DFT results

When interstitial S in beta-Si3N4 [P63/m] (in the lowest form on its migration path) is calculated with GGA-PBEsol (remark: not checked against measurements), the lowest principal value of the elastic dipole (positive if it expands the crystal) (charge 0) is 5.5 eV, the middle principal value of the elastic dipole (positive if it expands the crystal) (charge 0) is 5.6 eV and the highest principal value of the elastic dipole (positive if it expands the crystal) (charge 0) is 7.7 eV. We ran r²SCAN on an arsenic vacancy (V$_{As}$) in zinc-blende gallium(III) arsenide (in its lowest form at each charge) and found that its lowest principal value of the elastic dipole (positive if it expands the crystal) (charge -1, Fermi level at the valence band top) is -16.2 eV, its middle principal value of the elastic dipole (positive if it expands the crystal) (charge -1, Fermi level at the valence band top) is -16.2 eV and its highest principal value of the elastic dipole (positive if it expands the crystal) (charge -1, Fermi level at the valence band top) is -2.0 eV.